Calculated properties

AgK₂As [No. 63], evaluated at temperature T = 300 K | r2SCAN+rVV10 | phonon frequency below which 50% of the heat is carried for a grain size of 100 nm: 44 cm^-1 | phonon frequency below which 90% of the heat is carried for a grain size of 100 nm: 113 cm^-1